With HSE06 on r2SCAN geometries, we obtain for a Zn atom (bonded to 5 O; 3.22 Å from the defect) at an O vacancy (charge +2; the missing O was bonded to 1 In, 1 Ga and 1 Zn; nearest metals Ga at 2.2 Å, In at 2.3 Å, Zn at 2.3 Å, Zn at 2.7 Å and Zn at 3.2 Å) in amorphous InGaZnO4 (cooled at 3 K/ps) (remark: such values missed their lab check; a learned potential made the glass) a zinc-67 quadrupolar coupling C_Q of -11.5 MHz.

Calculations on gaseous PdH⁺ (singlet, cation of: palladium monohydride) with ωB97X-D3(BJ) yield a ZPE of 0.149 eV and a vibrational frequency (harmonic) of 2402 cm^-1.

Calculations on the reaction RhCp(CO)2(g) + 5/4 O2(g) → Rh(s) + 3/4 CpH(g) + CO2(g) + 9/4 CO(g) + 1/4 H2O(g) with CCSD(T) with measured sublimation enthalpies yield a ΔH_rxn(298 K) of -4.65 eV.

With r2SCAN on HSE06 geometries, we obtain for F on O's site next to interstitial H in HfZrO4 (space group Pc) (polar orthorhombic phase, Hf and Zr in alternate (001) planes, charge -1, spin 1/2, on the O site with 1 Hf and 2 Zr at a mean 2.11 Å, about C1 symmetry, nucleus: F with 2 Hf at 2.08 to 2.68 Å, 1 H at 2.10 Å, 2 Zr at 2.15 to 2.50 Å and 1 O at 2.38 Å, part of the defect, 2.15 Å from the atom with the most spin) (remark: this charge is never the stable one; in a test radical the isotropic part was over 25% off the all-electron value) an isotropic part of the fluorine-19 hyperfine coupling of 48.4 MHz and an anisotropic ¹⁹F hyperfine constant b (A∥ = a + 2b) of 23.1 MHz.

With transition-state theory on optB88-vdW//r2SCAN+rVV10, we obtain for Hf(NO3)4 adsorbed on (3 NH2 + 1 NH3) per 4 top Al atoms on AlN(0001) (supercell area 1.00 nm², p_gas = 10 Pa) (remark: not checked against measurements; the adsorbed molecule has a nearly broken bond; the polar slab has an unscreened field) a log10 of the equilibrium site occupancy (fraction of sites) by the intact molecule at 250 °C, neglecting reactions of -8.5.

Calculations on the elementary step CHNCH* → HCN* + CH* on IrAl(110) with mixed Al/Ir termination with rev-vdW-DF2 (remark: this method missed its lab check) yield an intrinsic activation energy of the surface step, from the adsorbed reactant of 1.46 eV.

Calculations on a Ga atom (bonded to 4 O at 1.81 to 1.90 Å) (the lower in coupling of 2 such) in amorphous In-Ga-Zn oxide (In:Ga:Zn = 2:3:1) (defect-free, quenched sample 2) with r2SCAN with semicore states (remark: such values missed their lab check; a learned potential made the glass) yield a ⁷¹Ga NMR quadrupolar coupling parameter C_Q of 16.8 MHz.

With RPBE//r2SCAN+rVV10, we obtain for the ligand transfer F* + TiCl4 → Cl* + TiFCl3, which hands Cl to a top Hf atom (originally bonded to 5 F and 3 O; already with 1 Cl in place of as many F) on fluorinated (-111)-oriented slab of monoclinic HfO2 with 18.3 × 10¹⁴ fluorine atoms per cm² (surface unit cell of 1.31 nm²) (remark: r2SCAN+rVV10 missed its lab check on barriers; the saddle may be that of another motion; the starting surface has a lower form; the surface is metastable, as it has a lower form) an activation energy from the adsorbed state of 0.39 eV, an energy of the TS referenced to the separated reactants of 1.72 eV and an E_a,reverse relative to an intermediate of 0.12 eV.

With PBEsol on r2SCAN+rVV10 geometries, we obtain for a shorted capacitor of tetragonal (P4mm) PbZr0.5Ti0.5O3 (001) between Pt(001) electrodes (17 cation planes thick, ending in (Zr,Ti)O2, ordered alloy, fcc Pt strained to fit the film, abrupt single-domain model) (remark: not checked against measurements) a normal component of the electric field within the film (negative if directed against the polarisation) of -1.2 MV/cm.

Calculations on a Ga vacancy near the interface of Al2O3 on GaN(0001) (3.4 Å inside GaN from its Ga-polar (0001) interface with Al2O3 (interface 1), bonded to 4 N) with HISS (remark: one site in one model; the defect moves or rebonds away from this site; includes a wider rearrangement of the stack; the same calculation in HSE06 missed its lab check) yield an effective correlation energy U_eff at charge state 0 of 0.73 eV.

With r2SCAN+rVV10//PBE0-D3(BJ), we obtain for the gas-phase reaction Al(CH3CH(CH2)CH3)2(hfac) → Al(CF2C(O)CHC(CF3)O)(CH3CH(CH2)CH3) + CH3CH(CH2F)CH3 (hfac: hexafluoroacetylacetonate) (remark: not checked against measurements) a Δ_rH(298 K) of 117.9 kJ mol⁻¹.

With PBEsol ΔSCF on r2SCAN+rVV10 geometries, we obtain for a C atom (in C6H15HfN2; bonded to H, N, C and Hf) of the adsorbed product of the step O-Hf(NEtMe)3* → O-Hf(NEtMe)(NMeCHMe)* + HNEtMe (earlier: Hf(NEtMe)4 binds at O-H and loses NEtMe as HNEtMe) on α-cristobalite SiO2(101) with 4.9 single silanols per nm² (coverage 0.61 per nm²) (remark: its lab check passed, but had no case like this; the product may have lower forms) a BE(C 1s) relative to E_vac of the surface prior to adsorption (single-line experimental calibration) of 289.01 eV.